Simulation summary

compound	space group	method	DOS within ~0.2 eV of EF [states/eV per atom]
orthorhombic NbAu3	Pmmn	HSE06	0.254